Simulation summary

Nb2V3Mo2 (space group R-3m) by DFT (r2SCAN) → normalized volume derivative of the magnetic moment, (V/M)(dM/dV) 7.09, bulk modulus of elasticity 186 GPa
ZrLaAs (space group P4/nmm, no. 129) by r2SCAN+rVV10 → normalized volume derivative of the magnetic moment, (V/M)(dM/dV) 1.15, bulk modulus of elasticity 78.7 GPa
HfCr2 (space group Fd-3m) by DFT (r2SCAN) → normalized volume derivative of the magnetic moment, (V/M)(dM/dV) 4.46, bulk modulus of elasticity 61.7 GPa
NbTa3Ti (space group C2/m, no. 12) by DFT (r2SCAN) → normalized volume derivative of the magnetic moment, (V/M)(dM/dV) 13.4, bulk modulus of elasticity 176 GPa
Co5Si3 (space group P63/mcm, no. 193) by DFT (r2SCAN) → normalized volume derivative of the magnetic moment, (V/M)(dM/dV) 0.92, bulk modulus of elasticity 198 GPa
Ba2NiRhSi2 (space group P-4m2) by r2SCAN+rVV10 → normalized volume derivative of the magnetic moment, (V/M)(dM/dV) 3.30, bulk modulus of elasticity 26.9 GPa
Sn4V6Zr (space group R-3m, no. 166) by DFT (r2SCAN) → normalized volume derivative of the magnetic moment, (V/M)(dM/dV) 6.95, bulk modulus of elasticity 115 GPa
Mn4Hf3P4 (space group Immm, no. 71) by DFT (r2SCAN) → normalized volume derivative of the magnetic moment, (V/M)(dM/dV) 2.10, bulk modulus of elasticity 134 GPa
Cu4CoBr6F (space group Cm) by r2SCAN+U → normalized volume derivative of the magnetic moment, (V/M)(dM/dV) -0.07, bulk modulus of elasticity 19.5 GPa
Ho3ReO7 (space group C2221) by DFT (r2SCAN) (remark: 4f moments left out) → normalized volume derivative of the magnetic moment, (V/M)(dM/dV) 0.14, bulk modulus of elasticity 158 GPa
La6BiO12 (space group R-3) by DFT (r2SCAN) → normalized volume derivative of the magnetic moment, (V/M)(dM/dV) 0.23, bulk modulus of elasticity 128 GPa
GaMn2 (space group Pnma, no. 62) by DFT (r2SCAN) → normalized volume derivative of the magnetic moment, (V/M)(dM/dV) 0.79, bulk modulus of elasticity 75.7 GPa
Ni9FeTi2 (space group P4/mmm, no. 123) by DFT (r2SCAN) → normalized volume derivative of the magnetic moment, (V/M)(dM/dV) 0.65, bulk modulus of elasticity 212 GPa
Al10Mn2Ca (space group Cmcm, no. 63) by DFT (r2SCAN) → normalized volume derivative of the magnetic moment, (V/M)(dM/dV) 1.82, bulk modulus of elasticity 81.3 GPa
Y3CrC3 (space group Cmcm) by DFT (r2SCAN) → normalized volume derivative of the magnetic moment, (V/M)(dM/dV) 2.60, bulk modulus of elasticity 124 GPa
Fe2ZnAsO4 (space group C2/c, no. 15) by r2SCAN+U → normalized volume derivative of the magnetic moment, (V/M)(dM/dV) 0.05, bulk modulus of elasticity 106 GPa